Computed values

PET-OMat-S (machine-learned potential) gives YTiBr6 (R3) (remark: doubtful: it includes the strain energy of another functional's geometry) an enthalpy of mixing ΔH_mix from the R-3 end members YBr3 and TiBr3 of 26.60 meV/atom.